First-principles data

At the r2SCAN+rVV10 level, a ferroelectric o-phase (Pca21) ZrO2 (001) layer between two grounded W (110) contacts (8 cation planes thick, bcc W strained to fit the film, abrupt single-domain model, polarization counted from cubic fluorite, planes counted from the interface that the polarization points away from) (remark: not checked against measurements) shows an avg. cation Bader charge, cation plane no. 1 of 2.46 e, an avg. cation Bader charge, cation plane no. 2 of 2.68 e, an avg. cation Bader charge, cation plane no. 3 of 2.68 e, an avg. cation Bader charge, cation plane no. 4 of 2.68 e, an avg. cation Bader charge, cation plane no. 5 of 2.68 e and an avg. cation Bader charge, cation plane no. 6 of 2.68 e.